We ran r2SCAN on LaIrSi$_2$ (R$\bar{3}$m, No. 166) and found that its principal EFG component V$_{zz}$ at the Ir site is 21.5 ×10²¹ V/m² and its Ir-site field-gradient asymmetry parameter is 0.00.